Calculations on WRu2Be (space group Fm-3m) with r2SCAN yield a shear modulus of 135 GPa and a Young's modulus of 350 GPa.
With r2SCAN+rVV10, we obtain for ordered Mg0.5Zn0.5Ag (space group Fm-3m) a shear modulus of 30 GPa and a Young's modulus of 81 GPa.
Calculations on intermetallic Hf2Ni (space group I4/mcm) with r2SCAN yield a shear modulus of 24 GPa and a Young's modulus of 68 GPa.
With r2SCAN, we obtain for CaRh3B2 (calcium rhodium boride) (space group P6/mmm) a shear modulus of 112 GPa and a Young's modulus of 284 GPa.
Calculations on intermetallic Cu2Zn (space group P-3m1) with r2SCAN+D4 yield a shear modulus of 48 GPa and a Young's modulus of 131 GPa. Experiment gives Cu2Zn (phase not stated) a Young's modulus of 99.665 GPa (transverse vibrations).
Calculations on HfTi3 (space group P6/mmm) with r2SCAN+rVV10 yield a shear modulus of 65 GPa and a Young's modulus of 161 GPa.
With r2SCAN, we obtain for In2TeO6 (space group P321) a shear modulus of 68 GPa and a Young's modulus of 180 GPa.
Calculations on Pd16B3 (palladium boride) (space group C2/c) with LDA yield a shear modulus of 50 GPa and a Young's modulus of 139 GPa.